First-principles data

When ScTiTaMoC4 (space group P6_3mc, no. 186) is calculated with r2SCAN, the shear elastic modulus is 191 GPa and the elastic modulus is 465 GPa.

We ran r2SCAN+rVV10 on (BF3)(PF3) (space group P1, no. 1) and found that its shear elastic modulus is 4 GPa and its elastic modulus is 11 GPa.

We ran r2SCAN on Be4S5 (space group C2/c, no. 15) and found that its shear elastic modulus is 55 GPa and its elastic modulus is 136 GPa.

We ran r2SCAN on SrFeO4 (space group I4_1/a, no. 88) and found that its shear elastic modulus is 28 GPa and its elastic modulus is 74 GPa.

When BaPb2 (space group R-3m) is calculated with r2SCAN, the shear elastic modulus is 19 GPa and the elastic modulus is 46 GPa.

When CuV3O8 (space group P-1, no. 2) is calculated with r2SCAN, the shear elastic modulus is 38 GPa and the elastic modulus is 94 GPa.

When Sn5O9 (space group P2/m, no. 10) is calculated with r2SCAN, the shear elastic modulus is 68 GPa and the elastic modulus is 173 GPa.

We ran r2SCAN+U on La7Mo7O30 (space group R-3) and found that its shear elastic modulus is 55 GPa and its elastic modulus is 143 GPa.